## perovskite SrHfO3 with 1 Al for Hf and 1 interstitial H in 8 formula units, lowest arrangement found, stress-free, space group P1
DD-PBE0 on r2SCAN+rVV10 geometries results
remark: not checked against measurements
calculated energy band gap: 6.30 eV

## rutile TiO2 with 2 Hf for Ti in 8 formula units, one quasi-random cell, stress-free, space group P1, the ideal rutile cell's axes a ≤ b, single domain at 0 K and fixed strain
DFT-LDA results
remark: the same calculation in r2SCAN+rVV10 missed its lab check; the cell is polar, so this may be a frozen ferroelectric's response; undoped rutile TiO2 comes out much too soft
c-axis large-signal dielectric constant κ for a ±1 MV/cm field swing: 105
field-induced polarization at 1 MV/cm along c (stiffer field polarity): 8.84 μC cm⁻²
W_st at 1 MV/cm (along c, stiffer sense): 4.39 J/cm³
change in c-axis polarization on applying 1 MV/cm along c with the softer polarity: 9.53 μC cm⁻²
dielectric energy storage density at 1 MV/cm along the more polarizable of the +c and −c directions: 4.85 J/cm³

## gas-phase reaction BHF2 → BF2 + H
rev-vdW-DF2//PBE0-D3(BJ) results
remark: not checked against measurements
Δ_rH(298 K): 443.0 kJ/mol

## aqueous-phase association [Hf(OH)4(H2O)2] + HNO2 ⇌ [Hf(NO2)(OH)3(H2O)3], ligand, in any protonation state: nitrite
PBE0-D3(BJ)/SMD//B3LYP-D4 with 12 explicit outer waters results
remark: not checked against measurements, and ωB97M-V/SMD's mean absolute error on binding constants is 1.8 log units
log_10 K (25 °C): 0.1